Calculated properties

[HSE06 with spin–orbit coupling] In0.25Ga0.75As0.0625Sb0.9375/In0.4375Al0.5625As0.5Sb0.5 on GaSb(001): conduction band offset (In₀.₄₃₇₅Al₀.₅₆₂₅As₀.₅Sb₀.₅ relative to In₀.₂₅Ga₀.₇₅As₀.₀₆₂₅Sb₀.₉₃₇₅) = 0.219 eV, valence band offset (In₀.₂₅Ga₀.₇₅As₀.₀₆₂₅Sb₀.₉₃₇₅ relative to In₀.₄₃₇₅Al₀.₅₆₂₅As₀.₅Sb₀.₅) = 0.553 eV, calculated band gap Eg of In₀.₂₅Ga₀.₇₅As₀.₀₆₂₅Sb₀.₉₃₇₅ = 0.345 eV, calculated band gap Eg of In₀.₄₃₇₅Al₀.₅₆₂₅As₀.₅Sb₀.₅ = 1.117 eV
[a dielectric-dependent hybrid with spin–orbit coupling] K0.5Na0.5TaO3/CaHf0.75Ti0.25O3 on CaHf0.75Ti0.25O3(001) (remark: this method failed a lab check: barrier for electrons): conduction band offset (CaHf₀.₇₅Ti₀.₂₅O₃ relative to K₀.₅Na₀.₅TaO₃) = 1.010 eV
[HSE06 with spin–orbit coupling] Ge₀.₉₃₇₅Si₀.₀₆₂₅/Si₀.₃₇₅Ge₀.₅₆₂₅Sn₀.₀₆₂₅ on a (110) Ge substrate: conduction band offset (Si0.375Ge0.5625Sn0.0625 relative to Ge0.9375Si0.0625) = -0.015 eV, valence band offset (Ge0.9375Si0.0625 relative to Si0.375Ge0.5625Sn0.0625) = 0.134 eV, calculated band gap Eg of Ge0.9375Si0.0625 = 0.740 eV, calculated band gap Eg of Si₀.₃₇₅Ge₀.₅₆₂₅Sn₀.₀₆₂₅ = 0.859 eV
[a dielectric-dependent hybrid with spin–orbit coupling] β-Ga₁.₇₅Al₀.₂₅O₃/β-In₀.₅Al₁.₅O₃ on a (001) β-Ga₂O₃ substrate: conduction band offset (β-In0.5Al1.5O3 relative to β-Ga1.75Al0.25O3) = 0.585 eV, calculated band gap Eg of β-Ga1.75Al0.25O3 = 5.231 eV, calculated band gap Eg of β-In0.5Al1.5O3 = 6.107 eV
[HSE06 with spin–orbit coupling] Mg₀.₈₇₅Cd₀.₁₂₅S/Cd₀.₁₂₅Zn₀.₈₇₅Se on a (001) GaAs substrate: conduction band offset (Cd0.125Zn0.875Se relative to Mg0.875Cd0.125S) = -0.462 eV, valence band offset (Mg0.875Cd0.125S relative to Cd0.125Zn0.875Se) = -1.448 eV, calculated band gap Eg of Mg0.875Cd0.125S = 4.050 eV, calculated band gap Eg of Cd0.125Zn0.875Se = 2.139 eV
[HSE06 with spin–orbit coupling] In₀.₉₃₇₅Al₀.₀₆₂₅As₀.₅P₀.₅/In₀.₈₁₂₅Al₀.₁₈₇₅As₀.₇₅P₀.₂₅ on a (001) In₀.₅₆₂₅Al₀.₄₃₇₅As substrate: conduction band offset (In₀.₈₁₂₅Al₀.₁₈₇₅As₀.₇₅P₀.₂₅ relative to In₀.₉₃₇₅Al₀.₀₆₂₅As₀.₅P₀.₅) = 0.052 eV, valence band offset (In₀.₉₃₇₅Al₀.₀₆₂₅As₀.₅P₀.₅ relative to In₀.₈₁₂₅Al₀.₁₈₇₅As₀.₇₅P₀.₂₅) = -0.037 eV, calculated band gap Eg of In₀.₉₃₇₅Al₀.₀₆₂₅As₀.₅P₀.₅ = 0.967 eV, calculated band gap Eg of In₀.₈₁₂₅Al₀.₁₈₇₅As₀.₇₅P₀.₂₅ = 0.982 eV
[HSE06 with spin–orbit coupling] GaSb₀.₅₆₂₅As₀.₄₃₇₅/InP on a (001) InP substrate: conduction band offset (InP relative to GaSb0.5625As0.4375) = -0.180 eV, valence band offset (GaSb0.5625As0.4375 relative to InP) = 0.872 eV, calculated band gap Eg of GaSb0.5625As0.4375 = 0.693 eV, calculated band gap Eg of InP = 1.384 eV
[HSE06 with spin–orbit coupling] GaSb₀.₅P₀.₅/InP₀.₅As₀.₅ on a (110) InP substrate: conduction band offset (InP0.5As0.5 relative to GaSb0.5P0.5) = -0.458 eV, valence band offset (GaSb0.5P0.5 relative to InP0.5As0.5) = 0.381 eV, calculated band gap Eg of GaSb0.5P0.5 = 0.937 eV, calculated band gap Eg of InP0.5As0.5 = 0.860 eV